{"formula": "NbTi₂RuN₄", "sg": "P3m1, no. 156", "xc": "AM05", "density of states N(E) averaged over approximately EF ± 0.2 eV [states/eV per atom]": 0.668}
{"formula": "ScPd2ZnGa2", "sg": "P-3m1", "case": "on the lattice of ScPd2AgGa2", "xc": "N12", "computed energy band gap [eV]": 0.00}
{"formula": "NaLiCuPS₄", "sg": "I4̄, no. 82", "case": "ε_biax = -0.8% in the (001) plane", "xc": "r²SCAN+D3(BJ)", "V/N [A^3/atom]": 19.0}
{"formula": "Pb₃Nb₂O₈", "sg": "R3̄m, no. 166", "xc": "r²SCAN+rVV10", "V/N [A^3/atom]": 15.9}
{"formula": "CdIn2GeAs4", "sg": "I-42m", "xc": "PET-OMat-S+D3(BJ) (machine-learned potential)", "G_Hill [GPa]": 25.15, "E_VRH [GPa]": 65.49, "c11 [GPa]": 78.30, "c12 [GPa]": 44.98, "c13 [GPa]": 44.48, "c33 [GPa]": 72.41}
{"formula": "ordered CaGa₀.₅Al₀.₅", "sg": "R3m, no. 160", "xc": "HSE06+D3(BJ)", "V/N [A^3/atom]": 29.0}
{"formula": "YAuO₂", "sg": "R3̄m, no. 166", "xc": "r2SCAN meta-GGA", "formation energy from the elements [eV atom⁻¹]": -2.50}
{"formula": "CrSi₂", "sg": "Fddd, no. 70", "case": "ε_biax = +1% in the (001) plane", "xc": "HSE06 hybrid DFT", "largest Si–ligand distance in the first coordination shell [angstrom]": 2.555, "out-of-plane strain ε⊥ for the (001) orientation [%]": -0.886}
{"formula": "ordered LaNiAs₀.₅Sb₀.₂₅P₀.₂₅", "sg": "Imm2, no. 44", "xc": "HSE06 hybrid DFT", "V/N [A^3/atom]": 20.8}
{"formula": "ordered Ba₀.₅Ca₀.₅MgIn", "sg": "P3̄m1, no. 164", "xc": "r2SCAN meta-GGA", "V/N [A^3/atom]": 31.3}
{"formula": "AgInSeTe", "sg": "I212121", "xc": "DFT (PBEsol)", "V/N [A^3/atom]": 30.1}
{"formula": "Pb6CdSTe6", "sg": "R3m", "case": "-0.75% biaxial strain in the (0001) plane", "xc": "r2SCAN meta-GGA", "lowest optical phonon frequency at Γ (imaginary shown as negative) [cm^-1]": 19.81}
{"formula": "CdPbSn₂S₃Se", "sg": "Pm, no. 6", "xc": "MN15", "computed energy band gap [eV]": 1.55}
{"formula": "Hf₂ZrN", "sg": "Cmmm, no. 65", "xc": "DFT (PBEsol)", "V/N [A^3/atom]": 17.2}
{"formula": "ordered Mg₀.₂₅Cd₀.₂₅Zn₀.₅Te", "sg": "R3m, no. 160", "xc": "DFT (PBEsol)", "bulk modulus B0 [GPa]": 43}
{"formula": "RbVBr₆", "sg": "C2/m, no. 12", "case": "at the lattice parameters of RbVCl₆", "xc": "r2SCAN meta-GGA", "computed minimum direct band gap [eV]": 0.326}